First-principles data

r²SCAN+rVV10 gives C20H14O2S2 (space group C2/c) a mean Bader charge (C) of 0.04 e, a mean Bader charge (H) of 0.06 e, a mean Bader charge (O) of -1.18 e and a mean Bader charge (S) of 0.43 e.

r²SCAN+rVV10 shifted to the HSE06 gap predicts that sodium thallium tin bromide (Na2TlSnBr6) (space group R3) has a refractive index at long wavelengths of 2.35, an electronic permittivity of 5.51, a refractive index at 589 nm of 1.84, a birefringence at long wavelengths of 0.112, a birefringence at 589 nm of 0.022 and an onset of direct absorption at 1 per μm of 0.77 eV.

HSE06 hybrid DFT gives SrPd2F8 (space group C2/m) a calculated least direct gap of 3.27 eV.

r²SCAN+rVV10 gives SCl2 (space group P212121) a volume of 25.2 Å³/atom.

r²SCAN+rVV10 shifted to the HSE06 gap predicts that C17H16O3S (space group P-1) has a refractive index at long wavelengths of 1.81, an electronic permittivity of 3.26, a refractive index at 589 nm of 1.86, a birefringence at long wavelengths of 0.255, a birefringence at 589 nm of 0.293 and a Abbe number of 20.

r²SCAN shifted to the HSE06 gap predicts that barium tungsten nitride (BaWN3) (space group P1) has a refractive index at long wavelengths of 2.52, an electronic permittivity of 6.35, a refractive index at 589 nm of 2.91, a birefringence at long wavelengths of 0.584, a birefringence at 589 nm of 1.165 and an onset of direct absorption at 1 per μm of 2.47 eV.

r²SCAN+rVV10 predicts that calcium lanthanum telluride (CaLa2Te3) (space group P-3m1) has a field gradient Vzz (Ca) of 0.13 ×10²¹ V/m², a field gradient's asymmetry (Ca) of 0.00, a quadrupole coupling size (Ca) of 0.133 MHz, a highest NQR line (Ca) of 0.028 MHz, a field gradient Vzz (La) of -0.30 ×10²¹ V/m² and a field gradient's asymmetry (La) of 0.00.

r²SCAN+rVV10 shifted to the HSE06 gap gives C14H28N2O6 (space group P-1) a refractive index at 589 nm (at 36° from b) of 1.55, a refractive index at 589 nm (at 49° from a) of 1.58 and a refractive index at 589 nm (at 45° from a) of 1.63.

r²SCAN+rVV10 predicts that Cs3Bi2Br6Cl3 (space group P-3m1) has an electron density of states mass of 0.45 m_e, an effective density of conduction states at 300 K of 7.5e+18 per cm³, a distance to the next conduction band of 0.47 eV, a hole mass of 1.2 m_e, a hole density of states mass of 3.1 m_e and an effective density of valence states at 300 K of 1.4e+20 per cm³.

r2SCAN meta-GGA predicts that strontium aluminum fluoride (SrAlF6) (space group R-3m) has a net magnetic moment of 0.12 μB/atom.

HSE06 hybrid DFT gives cesium rubidium vanadium bromide (Cs3Rb3VBr8) (space group R-3m) a calculated least direct gap of 3.62 eV.

HSE06 hybrid DFT predicts that NdSbTe (space group P4/nmm) (remark: 4f levels left out) has a calculated band gap of 0.00 eV.